Computed values

- ordered Hf₀.₅Zr₀.₅O₂ (space group #7), pair made of a tantalum dopant on a hafnium site and an yttrium dopant on a zirconium site, polar orthorhombic phase, Hf and Zr in alternate (001) planes, charge 0, atom: Ta with 7 O at 1.93 to 2.26 Å, part of the defect: PBEsol ΔSCF on r2SCAN geometries (remark: such values missed their lab check, which had only other elements; the frozen core may make Ta's shifts 10 to 20% too large) Ta 4f core-level binding energy shift relative to substitutional Ta on the Hf site in charge state +1 -0.22 eV